SevenNet-0 (machine-learned potential) run on Zn2SeTe (P3m1) finished: incompressibility = 46 GPa
PET-OMAD-S+D3(BJ) (machine-learned potential) run on orthorhombic Ca2ZrTiO6 (Amm2) finished: cell volume per atom = 13 Å³ per atom
MACE-MPA-0 (machine-learned potential) run on monoclinic TiRuO4 (P21/c), +3% (010) biaxial strain finished: total energy per atom referenced to zero strain = 20.98 meV per atom, average in-plane stress (tensile positive) = 10.83 GPa
MS2 run on bismuth telluride, freestanding sheet, under an in-plane biaxial strain of -1% finished: IP = 5.4 eV